Na3Bi (P63/mmc): calculated and measured properties

Density: calculated: r²SCAN+rVV10 3.99 g/cm³ | lab: 3.7 g/cm³ (X-ray density)
Formation energy: calculated: r²SCAN+rVV10 -0.389 eV/atom | lab: -191 kJ/mol, or -0.494 eV/atom (formation enthalpy); -190.5 kJ/mol, or -0.4936 eV/atom (formation enthalpy); -45.5 kcal/mol, or -0.493 eV/atom (formation enthalpy, hexagonal, 298 K)